First-principles data

With DFT (r2SCAN), we obtain for Zn2CdMg2Te5 (space group I-4m2) a CBM effective mass of 0.15 m_0.
With OFR2, we obtain for ZrMg2O4 (space group C2/m) a CBM effective mass of 0.77 m_0.
Calculations on Ge2AlTaO6 (space group R-3m) with hybrid DFT (HSE06) yield a CBM effective mass of 0.55 m_0.
Calculations on Cd2Be2Se3S (space group Cm) with DFT (PBEsol) yield a CBM effective mass of 0.17 m_0.
Calculations on Al2In2AsSb3 (space group Pmm2) with hybrid DFT (HSE06) yield a CBM effective mass of 0.07 m_0.
With DFT (PBEsol), we obtain for LuLiS2 (space group I4_1/amd) a CBM effective mass of 0.33 m_0.
Calculations on KNaRb2H4 (space group Cmmm) with rev-vdW-DF2 yield a CBM effective mass of 0.51 m_0.
With r2SCAN+D4, we obtain for Mg6SSe2Te3 (space group Pm) a CBM effective mass of 0.25 m_0.